Computed values

[MACE-MPA-0 (machine-learned potential)] YCI, 2D sheet, +2% uniaxial strain along a shortest lattice vector: strain energy per atom = 2.607 meV atom⁻¹, uniaxial membrane stress (negative in compression) = 1.713 N/m
[MACE-MPA-0 (machine-learned potential)] AlIn3Sb2Bi2 (Fmm2), -2% uniaxial strain along [010] (remark: doubtful: it relaxed to a cell whose proportions differ from the given one's by over 8%): strain energy per atom = 0.763 meV atom⁻¹, axial stress under uniaxial loading (tensile positive) = -0.386 GPa
[PET-OMat-S (machine-learned potential)] Te2V2O9 (Fdd2), +1.5% biaxial strain in the (001) plane: strain energy per atom = 1.032 meV atom⁻¹, direction-averaged in-plane stress σ_ip (positive for tension) = 0.687 GPa
[PET-OMat-S (machine-learned potential)] Cd2Zn8S8TeSe (Pm), +0.75% uniaxial strain along [100]: strain energy per atom = 0.286 meV atom⁻¹, axial stress under uniaxial loading (tensile positive) = 0.538 GPa